Computed values

r²SCAN-L run on tetragonal Nb₂WAu₂ [No. 139] finished: density of electronic states g(E) within roughly 0.2 eV on either side of the Fermi level = 0.569 states/eV per atom
DFT-PBEsol run on CdZnOS [P4/nmm] finished: density of electronic states g(E) within roughly 0.2 eV on either side of the Fermi level = 0.218 states/eV per atom
DFT-PBEsol run on tetragonal SrCd₃Ga [No. 107] finished: density of electronic states g(E) within roughly 0.2 eV on either side of the Fermi level = 0.448 states/eV per atom
DFT (LDA) run on 1T-vanadium diselenide, (0001) in-plane biaxial strain of +1.6% finished: density of electronic states g(E) within roughly 0.2 eV on either side of the Fermi level = 0.787 states/eV per atom, ⟨v_F⟩ = 2.553 10⁵ m/s, spin polarization near E_F = 1.32 %, maximum local spin moment = 0.491 μB, E_strain = 4.277 meV atom⁻¹, direction-averaged in-plane stress σ_ip (positive for tension) = 2.363 GPa
DFT (r2SCAN) run on tetragonal Sc₂CuAl [No. 123] finished: density of electronic states g(E) within roughly 0.2 eV on either side of the Fermi level = 0.603 states/eV per atom, ⟨v_F⟩ = 3.737 10⁵ m/s, direction-averaged Drude plasma frequency = 4.105 eV, ω_p (basal plane) = 4.066 eV, c-axis Drude plasma frequency = 4.181 eV, product of resistivity and electron mean free path, averaged over directions = 13.40 10⁻¹⁶ Ω m²
DFT (LDA) run on hexagonal LaNiAl [No. 189] finished: density of electronic states g(E) within roughly 0.2 eV on either side of the Fermi level = 0.756 states/eV per atom
DFT-PBEsol run on tetragonal CuCdSn₂Sb₄ [No. 82] finished: density of electronic states g(E) within roughly 0.2 eV on either side of the Fermi level = 0.377 states/eV per atom
DFT (r2SCAN) run on rhombohedral BeSn₄SSe₄ [No. 160], cell parameters taken from BeZn₄SSe₄ finished: density of electronic states g(E) within roughly 0.2 eV on either side of the Fermi level = 0.376 states/eV per atom
DFT-PBEsol run on cubic gallium selenide [No. 225] finished: density of electronic states g(E) within roughly 0.2 eV on either side of the Fermi level = 0.400 states/eV per atom, ⟨v_F⟩ = 10.18 10⁵ m/s
DFT-PBEsol run on tetragonal CaAu₃B [No. 99] finished: density of electronic states g(E) within roughly 0.2 eV on either side of the Fermi level = 0.250 states/eV per atom, shear modulus (VRH average) = 15.89 GPa, polycrystalline Young's modulus (Hill) = 45.70 GPa, single-crystal elastic constant C11 = 191.6 GPa, single-crystal elastic constant C12 = 70.21 GPa, single-crystal elastic constant C13 = 98.07 GPa
HSE12s run on trigonal In₂AlNSb₂ [No. 156] finished: density of electronic states g(E) within roughly 0.2 eV on either side of the Fermi level = 0.128 states/eV per atom
hybrid DFT (HSE06) run on tetragonal BaMnRhP₂ [No. 119] finished: density of electronic states g(E) within roughly 0.2 eV on either side of the Fermi level = 0.334 states/eV per atom, shear modulus (VRH average) = 56.81 GPa, polycrystalline Young's modulus (Hill) = 141.1 GPa, single-crystal elastic constant C11 = 211.7 GPa, single-crystal elastic constant C12 = 50.69 GPa, single-crystal elastic constant C13 = 54.94 GPa
DFT (LDA) run on monoclinic Ge₂S₃ [No. 12] finished: density of electronic states g(E) within roughly 0.2 eV on either side of the Fermi level = 0.364 states/eV per atom, shear modulus (VRH average) = 23.09 GPa, polycrystalline Young's modulus (Hill) = 59.89 GPa, Poisson's ratio (Hill) = 0.296 [measured: Ge2S3 (amorphous): shear modulus = 10.46 GPa (glass, listed for glass transition range), Poisson's ratio = 0.244 (glass)]
rev-vdW-DF2 run on orthorhombic TaWAu₈ [No. 65] finished: density of electronic states g(E) within roughly 0.2 eV on either side of the Fermi level = 0.444 states/eV per atom
HISS run on rhombohedral Ta₂RuAl₃ [No. 166] finished: density of electronic states g(E) within roughly 0.2 eV on either side of the Fermi level = 0.506 states/eV per atom
hybrid DFT (HSE06) run on orthorhombic IrRu₃ [No. 47] finished: density of electronic states g(E) within roughly 0.2 eV on either side of the Fermi level = 0.704 states/eV per atom, ⟨v_F⟩ = 7.283 10⁵ m/s